Relaxed structures from a DFT study of these cases:
- C on O's site with added H near the interface of amorphous HfO2 on amorphous InGa3Zn2O8
- C on O's site near the interface of amorphous HfO2 on amorphous InGa3Zn2O8

They can include metastable forms and reference structures, such as a clean host or a free molecule. Learned potentials proposed many of the starting structures, and made any amorphous part.

A periodic cell (Ga30Hf40In10O160Zn20), relaxed in r2SCAN:
260
Lattice="11 0 0 0 11 0 0 0 25.96" pbc="T T T"
O 8.157 1.258 0.009
O 5.933 8.883 0.081
O 0.99 1.25 0.29
Ga 0.822 4.803 0.317
Ga 1.768 9.404 0.461
O 4.029 0.102 0.609
O 4.442 5.841 0.732
O 0.662 7.924 0.653
Zn 4.502 2.016 0.786
O 10.135 5.75 0.886
O 3.406 8.557 0.942
In 9.54 2.603 1.163
O 7.928 9.889 1.364
Zn 7.124 8.066 1.508
O 1.767 5.588 1.724
O 7.178 6.051 1.749
Zn 7.423 0.76 1.828
In 9.982 9.906 1.865
O 1.181 10.282 1.973
O 3.005 2.145 2.143
Zn 5.613 4.862 2.13
Ga 4.42 9.864 2.089
Ga 1.183 1.327 2.159
O 5.675 2.955 2.171
O 0.525 3.237 2.246
Ga 0.398 6.902 2.312
O 10.096 0.983 2.396
In 3.401 6.917 2.416
O 9.622 7.778 2.461
O 8.777 3.845 2.647
Zn 2.616 3.967 2.597
Ga 8.884 5.713 2.587
O 5.68 0.056 2.746
O 5.263 8.06 2.792
Zn 4.599 1.715 3.275
O 1.719 7.823 3.257
Zn 7.382 2.691 3.403
O 4.102 5.25 3.532
O 10.562 5.771 3.658
O 3.367 10.096 3.706
Ga 0.131 4.052 3.868
Ga 1.47 9.659 3.852
O 10.44 9.8 4.028
O 1.218 0.859 4.08
Ga 7.078 10.883 4.139
O 7.978 6.391 4.273
Ga 6.314 7.646 4.259
O 7.504 9.041 4.277
O 1.991 3.954 4.544
In 9.408 8.045 4.592
In 10.181 0.848 4.759
O 6.696 3.707 4.89
O 4.106 1.751 5.073
O 10.415 3.015 5.201
Ga 3.45 5.025 5.289
O 8.256 0.646 5.402
Ga 4.16 10.512 5.375
In 2.099 2.035 5.532
Ga 7.193 5.279 5.599
O 5.805 6.551 5.637
O 1.333 9.037 5.625
O 5.907 10.914 5.577
Zn 5.449 2.75 6.033
O 2.447 6.288 6.091
O 4.337 8.758 6.072
Ga 2.672 8.072 6.34
O 2.696 0.082 6.455
O 9.757 7.973 6.627
O 4.287 4.203 6.73
O 10.904 0.466 6.844
Zn 10.947 9.519 6.899
Ga 7.131 0.341 6.953
Ga 10.663 3.568 6.968
O 8.046 5.171 7.244
Zn 5.6 7.761 7.197
O 1.423 3 7.26
O 10.688 5.345 7.405
O 6.529 2.061 7.46
Zn 1.458 5.895 7.722
Ga 9.217 6.604 7.754
O 3.042 0.169 7.864
O 9.528 2.618 8.034
O 8.541 10.618 8.025
O 2.187 8.07 8.152
O 7.398 7.642 8.252
O 6.043 10.401 8.297
Ga 9.895 0.817 8.366
Zn 2.251 1.945 8.552
In 7.718 3.469 8.597
Ga 4.292 4.464 8.6
O 4.675 6.721 8.556
Ga 7.437 9.369 8.983
O 0.305 9.827 9.02
Ga 2.187 9.88 8.957
Zn 5.479 1.213 9.056
O 3.976 2.642 9.167
O 2.603 5.264 9.188
O 6.027 4.494 9.448
O 10.019 6.923 9.52
Ga 3.261 7.285 9.683
O 7.143 1.903 10.037
In 6.293 6.554 9.95
O 1.945 0.805 10.099
Ga 10.457 8.625 10.12
O 3.385 9.144 10.134
O 9.794 1.047 10.309
O 8.78 9.378 10.425
O 6.295 8.745 10.544
O 8.698 4.152 10.667
O 1.601 7.136 10.708
O 4.971 0.589 10.89
Ga 1.865 5.205 10.958
Ga 4.844 9.796 11.027
Zn 0.444 0.244 11.082
Ga 8.066 0.698 11.08
Ga 9.564 5.833 11.054
In 3.429 1.9 11.218
O 4.5 6.485 11.2
O 7.911 6.706 11.276
Zn 6.971 3.391 11.377
O 0.156 4.633 11.381
O 3.157 3.958 11.565
Ga 7.761 8.549 11.798
O 0.137 9.332 11.864
In 9.936 2.868 11.956
Ga 4.399 5.08 12.345
Ga 1.119 7.755 12.432
O 7.412 10.503 12.364
O 8.041 1.948 12.565
O 5.874 4.027 12.741
O 10.468 6.755 12.659
O 4.501 9.197 12.704
O 10.885 1.121 12.778
O 2.792 0.823 12.92
O 2.145 6.16 12.97
O 1.285 3.42 13.424
Zn 10.292 10.282 13.437
O 7.674 8.092 13.58
O 9.691 4 13.746
Hf 0.378 5.166 13.742
Zn 3.203 10.087 13.68
Zn 5.895 8.664 13.795
Hf 7.294 0.743 14.113
Hf 1.457 1.666 14.135
O 1.89 8.473 14.101
O 4.335 5.289 14.273
O 5.612 1.973 14.738
Zn 8.463 6.763 14.693
O 8.868 10.63 14.725
Hf 3.118 6.854 14.771
Hf 5.774 4.005 14.864
O 0.473 10.789 15.053
O 4.828 7.885 15.198
O 5.999 10.457 15.238
O 7.454 4.993 15.253
O 8.33 2.069 15.387
O 1.671 5.479 15.381
O 10.118 5.828 15.437
O 2.877 2.254 15.554
O 3.172 10.482 15.577
O 0.147 2.255 15.697
Hf 9.223 3.904 15.779
Hf 9.841 0.805 16.108
Hf 4.49 0.926 16.142
Hf 1.431 9.423 16.229
O 7.723 7.601 16.366
Hf 6.051 8.839 16.632
O 2.514 7.598 16.652
O 10.849 8.036 16.657
O 5.495 4.069 16.909
Hf 0.645 6.157 17.003
Hf 1.75 2.985 17.142
O 10.913 4.095 17.116
O 10.168 10.361 17.494
O 5.913 1.234 17.575
O 8.406 4.377 17.651
Hf 6.792 5.708 17.743
O 5.34 7.231 17.732
Hf 9.084 8.497 17.709
O 9.45 1.845 17.896
O 3.492 1.95 17.92
O 7.492 9.772 17.854
O 2.123 10.025 17.939
O 2.143 4.832 18.005
O 4.853 9.797 17.981
O 1.021 1.679 18.46
Hf 3.536 8.118 18.496
Hf 5.296 2.909 18.724
O 10.687 5.801 18.834
O 8.155 6.919 18.753
Hf 9.948 3.687 18.942
O 1.563 7.562 19.061
Hf 6.403 0.008 19.261
Hf 10.07 0.433 19.254
Hf 2.679 0.513 19.325
O 6.061 4.851 19.365
O 10.07 8.509 19.503
O 3.72 6.463 19.699
O 6.923 2.179 19.764
Hf 1.704 5.644 19.912
O 4.652 0.948 19.985
O 3.208 9.469 20.129
O 8.353 10.844 20.141
O 0.685 3.873 20.196
O 0.783 10.838 20.189
Hf 9.445 6.623 20.298
O 4.269 3.447 20.42
O 9.831 2.104 20.463
O 8.916 4.633 20.484
Hf 0.92 8.823 20.604
O 6.159 9.718 20.889
O 2.378 1.675 21.078
Hf 4.674 5.332 21.166
Hf 7.544 3.293 21.343
O 0.301 6.754 21.285
Hf 0.55 2.307 21.521
O 8.198 7.634 21.488
O 2.572 5.528 21.731
Hf 8.162 9.645 21.841
Hf 4.353 9.082 21.855
O 10.315 9.528 21.885
Hf 4.216 2.032 22.009
O 6.639 4.98 21.978
O 5.229 7.187 21.977
O 2.245 8.393 22.139
O 6.222 2.168 22.517
O 4.255 10.989 22.471
O 4.247 4.045 22.904
O 8.62 2.902 23.012
Hf 7.046 6.79 22.986
O 0.453 3.54 23.052
Hf 1.576 6.705 23.107
O 0.459 0.987 23.195
O 7.072 8.788 23.445
O 8.733 10.7 23.506
O 8.868 6.045 23.692
O 0.2 8.11 23.839
Hf 10.825 10.137 23.777
O 4.234 8.921 23.944
O 3.248 1.71 23.98
Hf 9.724 4.274 24.033
O 3.148 6.428 24.352
Hf 7.062 2.203 24.494
O 0.363 5.719 24.588
O 5.886 6.112 24.591
Hf 4.011 10.851 24.551
O 6.116 0.317 24.692
Hf 1.362 2.183 24.657
Hf 4.127 4.59 24.8
O 1.879 10.166 24.762
Hf 7.639 9.884 25.19
O 5.415 3.07 25.324
O 8.119 3.896 25.34
Hf 10.136 7.35 25.39
Hf 4.599 7.577 25.415
O 2.366 3.873 25.476
O 9.878 9.615 25.542
O 10.727 3.356 25.56
O 8.17 7.641 25.665
Zn 7.465 5.666 25.809
